Calculated properties

Task: estimate the DFT-r2SCAN result for a (001) slab of rocksalt SrTe (13.4 Å film).
Answer: average nearest-neighbor distance 3.318 Å, film thickness t from the outermost nuclear positions 10.19 Å and min. internuclear distance 3.282 Å

Q: What does DFT-PBEsol give for the (001) surface of TiTa2N3 in I4/mmm (13.0 Å film)?
A: The average nearest-neighbor distance is 2.120 Å, the film thickness t from the outermost nuclear positions is 11.13 Å and the min. internuclear distance is 2.038 Å.